Simulation summary

Crystal	Space group	System	Functional	Cell volume per atom [Å³/atom]
rhombohedral ZnSiN2	R-3m	P = 8 GPa	DFT (PBEsol)	8.3
WHf3S8	P-6m2	-	r2SCAN+D3(BJ)	21.0
SrZrPb2O7	C2	-	SevenNet-l3i5 (machine-learned potential)	14.7
orthorhombic ordered Cs0.5Rb0.5AuO2	Amm2	-	SevenNet-0 (machine-learned potential)	24.3